{"formula": "CuSe", "sg": "P4/nmm", "case": "sheet, 4 layers", "xc": "DFT (LDA)", "DOS within ~0.2 eV of EF [states/eV per atom]": 0.666}
{"formula": "Ag1 Ca1 (010)", "sg": "Cmcm, No. 63", "case": "t_film = 11.4 Å", "xc": "PW91", "remark": "doubtful", "DOS within ~0.2 eV of EF [states/eV per atom]": 0.728}
{"formula": "B2 NiAl (110)", "sg": "Pm-3m, No. 221", "case": "t_film = 12.1 Å", "xc": "DFT (PBE)", "DOS within ~0.2 eV of EF [states/eV per atom]": 0.439}
{"formula": "TiGeSi", "sg": "F222", "case": "(110) surface, 4.2 Å film", "xc": "DFT (r2SCAN)", "DOS within ~0.2 eV of EF [states/eV per atom]": 0.349}
{"formula": "hcp Cu (0001)", "case": "t_film = 6.3 Å", "xc": "PW91", "remark": "doubtful", "DOS within ~0.2 eV of EF [states/eV per atom]": 0.300}
{"formula": "PtNiSi2", "sg": "Pmc21", "case": "(010) surface, 5.8 Å film", "xc": "DFT (PBEsol)", "remark": "doubtful", "DOS within ~0.2 eV of EF [states/eV per atom]": 0.623}
{"formula": "B27 TiSi (010)", "case": "t_film = 3.6 Å", "xc": "DFT (PBEsol)", "DOS within ~0.2 eV of EF [states/eV per atom]": 0.887}
{"formula": "Ga1 Ru3 (0001)", "sg": "P63/mmc, No. 194", "case": "t_film = 6.5 Å", "xc": "DFT (LDA)", "DOS within ~0.2 eV of EF [states/eV per atom]": 1.327, "largest on-site spin moment [Bohr magnetons]": 0.000}